Calculated properties

ωB97M-V//ωB97X-D3(BJ) run on gaseous Cu(acac)(NCMe), name: (acetonitrile)(acetylacetonato)copper (remark: not checked against measurements) finished: vertical detachment energy (VDE) of the structurally rearranged anion = 1.95 eV
r2SCAN-D4//ωB97X-D3(BJ) run on gaseous Ge(NH2)(dmamp), name: amido(1-dimethylamino-2-methyl-2-propoxo)germanium (remark: not checked against measurements; the ion is at best metastable) finished: vertical detachment energy (VDE) of the structurally rearranged anion = 0.72 eV
CCSD(T)//ωB97X-D3(BJ) run on gaseous Si(nBu)F3, name: butyltrifluorosilane (remark: not checked against measurements; the ion is at best metastable) finished: vertical electron detachment energy of the anion = 1.64 eV
CCSD(T)//ωB97X-D3(BJ) run on gaseous SiCl2(NMe2)2, name: dichlorobis(dimethylamino)silane (remark: not checked against measurements; the ion is at best metastable) finished: vertical electron detachment energy of the anion = 1.92 eV
CCSD(T)//ωB97X-D3(BJ) run on gaseous S(OEt)2, name: diethoxosulfur (remark: not checked against measurements; spin-contaminated) finished: vertical electron detachment energy of the anion = 2.42 eV
PBE0-D3(BJ)//ωB97X-D3(BJ) run on gaseous IrCp(vtms)(CO), name: carbonyl(cyclopentadienyl)(vinyltrimethylsilane)iridium (remark: not checked against measurements; the ion is at best metastable) finished: vertical electron detachment energy of the anion = 1.52 eV
B2GP-PLYP-D3(BJ)//ωB97X-D3(BJ) run on gaseous Cr(CO)4(SMe2), name: tetracarbonyl(dimethyl sulfide)chromium (remark: not checked against measurements; spin-contaminated) finished: vertical electron detachment energy of the anion = 1.21 eV